formula & space group & theory & modulus of rigidity [GPa] & tensile modulus [GPa] & Poisson coefficient & density ρ [g cm⁻³] & B [GPa] & Ranganathan–Ostoja-Starzewski anisotropy index \\
\hline
Pd6BBi2 & Fm-3m & r²SCAN & 19.5 & 55.8 & 0.43 & 11.9 & 132 & 0.00 \\
orthorhombic Y$_3$IrO (yttrium iridium oxide) & Cmcm & r²SCAN & 40.9 & 108 & 0.32 & 7.76 & 103 & 0.62 \\